TaRuCo (No. 194) was studied in LAK (remark: doubtful: the average over energy may be far from the value at the Fermi level itself, and can even change the other way), where its D(E) averaged from about 0.2 eV below to about 0.2 eV above EF equals 0.539 states/eV per atom.